Calculated properties

PBEsol + defect scattering theory run on Ni2Si (space group Pnma), Ge on Si's site (remark: not checked against measurements) finished: Δρ0,avg/c in the dilute limit = 0.362 μΩ cm per at.%
RPBE + defect scattering theory run on Al (space group Fm-3m), Pd on Al's site finished: dilute-limit defect resistivity per at.% = 2.15 μΩ cm per at.%
RPBE + defect scattering theory run on cubic cobalt disilicide (space group Fm-3m, #225), Hf on the Si site (remark: not checked against measurements) finished: dilute-limit defect resistivity per at.% = 12.5 μΩ cm per at.%
r2SCAN + defect scattering theory run on CuAl2 (space group I4/mcm), B on Cu's site (remark: not checked against measurements) finished: Δρ0,avg/c in the dilute limit = 3.10 μΩ cm per at.%, residual resistivity increase per at.% of defects along [100], dilute limit = 3.29 μΩ cm per at.%, out-of-plane (c-axis) residual resistivity per at.%, dilute limit = 2.74 μΩ cm per at.%
LAK + defect scattering theory run on cubic cobalt monosilicide (space group P213, #198), Ta on the Si site (remark: not checked against measurements; only the initial slope, as a whole at.% may add far less; may not be converged with the cell's size) finished: dilute-limit defect resistivity per at.% = 88.6 μΩ cm per at.%
r2SCAN + defect scattering theory run on cubic niobium (space group Im-3m, #229), O interstitial finished: dilute-limit defect resistivity per at.% = 4.66 μΩ cm per at.%
r2SCAN + defect scattering theory run on orthorhombic titanium disilicide (space group Cmcm, #63), vacant Ti site (remark: not checked against measurements) finished: Δρ0,avg/c in the dilute limit = 85.6 μΩ cm per at.%, residual resistivity increase per at.% of defects along [100], dilute limit = 67.3 μΩ cm per at.%, specific residual resistivity along the b axis (dilute limit) = 147 μΩ cm per at.%, out-of-plane (c-axis) residual resistivity per at.%, dilute limit = 43.1 μΩ cm per at.%
r2SCAN + defect scattering theory run on HfAl (space group Cmcm), Al vacancy (remark: not checked against measurements) finished: Δρ0,avg/c in the dilute limit = 28.0 μΩ cm per at.%, residual resistivity increase per at.% of defects along [100], dilute limit = 11.7 μΩ cm per at.%, specific residual resistivity along the b axis (dilute limit) = 39.7 μΩ cm per at.%, out-of-plane (c-axis) residual resistivity per at.%, dilute limit = 32.6 μΩ cm per at.%
PBEsol + defect scattering theory run on orthorhombic Rh2Si (space group Pnma, #62), Cl on the Rh site, Rh (4c), 1NN: Si, 2.47 Å (remark: not checked against measurements) finished: Δρ0,avg/c in the dilute limit = 59.1 μΩ cm per at.%
RPBE + defect scattering theory run on orthorhombic rhodium silicide (space group Pnma, #62), Cl on the Si site (remark: not checked against measurements; only the initial slope, as a whole at.% may add far less) finished: Δρ0,avg/c in the dilute limit = 267 μΩ cm per at.%
LAK + defect scattering theory run on orthorhombic TiAl2 (space group Cmmm, #65), off-center substitutional Cl at the Al site, Al on Wyckoff site 4j, axes chosen so that a < b (remark: not checked against measurements) finished: Δρ0,avg/c in the dilute limit = 42.3 μΩ cm per at.%
LAK + defect scattering theory run on hexagonal niobium disilicide (space group P6222, #180), off-center substitutional Si at the Nb site (remark: not checked against measurements) finished: Δρ0,avg/c in the dilute limit = 59.8 μΩ cm per at.%